Formula & Space group & Case & Method & Remark & Result & measured \\
\hline
L12 Ni3Ge & Pm-3m & compare: elements & PBEsol & - & PBEsol equilibrium volume 10.95 Å³ per atom; PBEsol formation energy -0.343 eV per atom & formation enthalpy = -117 kJ/mol \\
Sc3Te2Se2 & #12 & - & r2SCAN+rVV10 & - & D_calc 5.19 g/cm³; E_compound − E_competing phases 15 meV atom⁻¹; energy of cohesion 5.00 eV per atom; D(EF) 0.32 per eV per atom & - \\
titanium vanadium oxide (TiV2O6) & #8 & - & r2SCAN+U+rVV10 & - & D_calc 4.19 g/cm³; E_compound − E_competing phases 101 meV atom⁻¹ & - \\
lithium cadmium tin telluride (Li2CdSnTe4) & #82 & - & HSE06+D3 & - & calculated electronic band gap 1.8 eV & - \\
intermetallic PrNi2Bi2 & #129 & (112) face, non-spin-polarized & r2SCAN & - & surface formation energy 0.7 J/m2 & - \\
NaCH2ON5·2H2O & #15 & - & r2SCAN & with most of the surface rearranged & elongation of the Wulff shape 1.59; flatness of the equilibrium crystal habit 1.03; percentage of total facet area from the dominant form in the equilibrium morphology 45 %; weighted surface energy of the Wulff shape 0.20 J/m2; formation energy at a particle size of 5 nm -0.486 eV per atom; sphericity Ψ of the equilibrium particle shape 0.849 & - \\
SnB4O7 & #31 & - & r2SCAN & - & self-trapped hole level depth 1.80 eV; EST (hole) 0.60 eV & - \\
strontium palladium fluoride (SrPdF4) & #140 & - & HSE06 & - & calculated electronic band gap 3.6 eV & - \\
Fe7Co & Im-3m & (100) surface & r2SCAN & - & surface formation energy 2.5 J/m2 & - \\
titanium tin oxide (Ti2Sn3O10) & #35 & - & r2SCAN & - & bulk modulus K 218 GPa & - \\
magnesium zinc tin arsenide (MgZnSn2As4) & #82 & interstitial Cl & the study of a defect (r2SCAN+rVV10, against HSE06's band edges) & - & E_f(defect) at EF = (EV + EC)/2 for the most favorable chemical potentials 3.18 eV; interstitial formation energy at mid-gap (elemental reference) 0.53 eV & - \\
intermetallic ErTl7 & #123 & - & r2SCAN+rVV10 & - & atomic volume 27 Å³ per atom & - \\
MgZn3O4 & Cm & - & r2SCAN (on a learned potential's structures, which DFT didn't relax again where its forces were small, with any size correction from that potential's own relaxations) & - & hydrogen interstitial migration energy for three-dimensional diffusion 0.81 eV & - \\
silver iridium oxide (Ag2IrO4) & #12 & - & r2SCAN & the magnetic order is undecided & largest local moment 0.32 Bohr magnetons; saturation magnetization 0.11 T; magnitude of the spin polarization at the Fermi level 57 %; ferromagnetic stabilization energy relative to the lowest competing magnetic order 2 meV per magnetic atom & - \\
intermetallic Nb7IrGa24 & #123 & - & r2SCAN & - & D_calc 8.36 g/cm³; E_compound − E_competing phases 71 meV atom⁻¹; energy of cohesion 4.04 eV per atom; D(EF) 0.28 per eV per atom & - \\
barium zinc sulfide (Ba2ZnS3) & #62 & - & r2SCAN & - & magnetization M 0.0 μB per atom & - \\
MgTaOsIr & F-43m & - & r2SCAN & - & D_calc 15.98 g/cm³; energy of cohesion 6.77 eV per atom & - \\
stannite-type Cu2ZnGeS4 & - & Fe dopant on a Cu site & r2SCAN, against HSE06's band edges & - & donor level below the CBM 0.59 eV; depth of the defect's deepest level from the nearer band edge 0.59 eV & - \\
Hf5N2 & C2/c & - & r2SCAN & - & elongation of the Wulff shape 1.1; flatness of the equilibrium crystal habit 1.024; percentage of total facet area from the dominant form in the equilibrium morphology 27 %; weighted surface energy of the Wulff shape 2.13 J/m2; formation energy at a particle size of 5 nm -0.880 eV per atom; sphericity Ψ of the equilibrium particle shape 0.94 & - \\
In5Bi3 & I4/mcm & - & PBEsol & - & shear modulus 6 GPa; elastic modulus (E) 18 GPa & - \\
LiSi2N3 & #36 & - & r2SCAN & - & atomic volume 10 Å³ per atom & - \\
intermetallic Pr4Cu3Bi8 & #115 & - & r2SCAN & - & D_calc 9.70 g/cm³; E_compound − E_competing phases 31 meV atom⁻¹; D(EF) 0.35 per eV per atom & - \\
CsTlO & C2/m & - & r2SCAN & - & magnetization M 0.0 μB per atom & - \\
half-Heusler ZrIrAs & - & - & r2SCAN & - & ΔEf -1.1 eV per atom & - \\
thorium platinum silicide (ThPt2Si2) & #129 & - & r2SCAN & - & bulk modulus K 181 GPa & - \\
Bi4GeSe7 & #164 & (10-13) face & r2SCAN+D4 & - & surface formation energy 0.4 J/m2 & - \\
Sc2GeSe4 & #227 & - & HSE06 & - & calculated Eg (direct) 1.29 eV; calculated band gap with SOC 1.21 eV & - \\
NdZn11 & I41/amd & - & r2SCAN & - & ΔEf -0.3 eV per atom & - \\
strontium palladium oxide (Sr2PdO3) & #71 & - & HSE06 with spin-orbit coupling where it matters, at 300 K & - & n-type DOS effective mass md* at the HSE06 level 2.20 m_0 & - \\
Ca7Ge3N2 & #65 & - & r2SCAN & - & ΔEf -0.9 eV per atom & - \\
Cu3Ru4O12 & Im-3 & (100) surface & RPBE & - & DFT-RPBE OH adsorption energy 0.38 eV; DFT-RPBE OOH adsorption energy 3.42 eV; E_ads(OH) − E_ads(OOH) (RPBE) -3.039 eV & - \\
intermetallic Hf6Rh7Al16 & #225 & - & PBEsol & - & magnetization M 0.0 μB per atom & - \\